DFT results

Within LDA, BiCu₂CsCl₆ [#148] is found to have a softest optical mode frequency at q = 0 (negative if unstable) of 10.88 cm-1.
ScLa₃S₄ [#65] was studied in PET-OMAD-S (machine-learned potential), where its softest optical mode frequency at q = 0 (negative if unstable) equals 77.93 cm-1.
Within PBEsol, MnLiCsTe₂ [#119] (-1.6% equibiaxial strain in (001)) (remark: not the ground state) is found to have a softest optical mode frequency at q = 0 (negative if unstable) of 54.80 cm-1.
Within PBEsol, CoMoTiHf [#99] (in the HfTiMoPt lattice) is found to have a softest optical mode frequency at q = 0 (negative if unstable) of 91.17 cm-1.
Cs3KAu2P2 [Pm] was studied in PET-OMat-S+D3(BJ) (machine-learned potential), where its softest optical mode frequency at q = 0 (negative if unstable) equals 28.20 cm-1.
NbCo5 [P-62m] was studied in PET-OMat-S (machine-learned potential), where its softest optical mode frequency at q = 0 (negative if unstable) equals 146.5 cm-1.
Within PBEsol, MgS [R3m] (remark: doubtful: two programs disagree under PBEsol) is found to have a softest optical mode frequency at q = 0 (negative if unstable) of 72.76 cm-1.
SnCuZr [#186] (+1% equibiaxial strain in (0001)) was studied in PET-OMAD-S (machine-learned potential), where its softest optical mode frequency at q = 0 (negative if unstable) equals 98.61 cm-1.
CuSiAsS [#160] was studied in PBEsol, where its softest optical mode frequency at q = 0 (negative if unstable) equals 71.40 cm-1.
Ga₂InBSb₃P [#8] (+1% equibiaxial strain in (010)) was studied in PET-OMat-S (machine-learned potential), where its softest optical mode frequency at q = 0 (negative if unstable) equals 30.42 cm-1.
Within PBEsol, epsilon-Hf₃N₂ (at 4.5 gigapascals) is found to have a softest optical mode frequency at q = 0 (negative if unstable) of 94.03 cm-1.
Sc₄Ba₃O₉ [#148] was studied in r²SCAN, where its softest optical mode frequency at q = 0 (negative if unstable) equals 60.99 cm-1, its mean high-frequency relative permittivity equals 4.326, its long-wavelength refractive index n_∞ averaged over polarisation directions equals 2.080 and its optical anisotropy Δn (n_e − n_o) equals 0.054.